Simulation summary

Compound; Symmetry; System; Theory; Remark; Result; experimental value
Zn2Sb2O7; C2/c; -; r²SCAN; -; "ρ 5.178 g cm⁻³; mean distance to the closest neighbouring atom 1.922 Å; cell length a 6.229 Å; cell parameter along the b axis 9.512 Å; c-axis lattice parameter 10.55 Å; conventional unit cell angle β 94.12 degrees"; -
ScAlO3; P21/m; -; PET-OMAD-S (machine-learned potential); -; "modulus of rigidity (Hill average) 70.03 GPa; VRH-averaged elastic modulus E 181.9 GPa; ν (Hill average) 0.298; longitudinal sound velocity v_l (polycrystalline) 8.508 km/s; transverse elastic wave velocity in the polycrystal 4.560 km/s; Debye temperature derived from elastic moduli 665.5 K"; "ScAlO3 (Pnma): longitudinal speed of sound 9.25 km/s (polycrystal, bulk density 4.15 g/cm3); ScAlO3 (perovskite, Pnma): shear modulus 140 GPa (isotropic aggregate), transverse speed of sound 5.72 km/s (isotropic aggregate value)"
monoclinic NaHTe; P2_1/m, no. 11; -; MACE-MPA-0 (machine-learned potential); doubtful: it relaxed to a cell whose proportions differ from the given one's by over 8%; ΔE_f -0.42 eV/atom; -
LT-TiPtGe; -; +0.75% strain applied along the [110] axis; GGA-PBEsol; -; "strain energy E_s 0.546 meV per atom; uniaxial stress (tension positive) 1.360 GPa"; -